Task: estimate the GGA-PBEsol result for AuCsBr2Cl [Cm] (+1.12% shear strain between [100] and [010]).
Answer: theoretical minimum direct energy gap 0.326 eV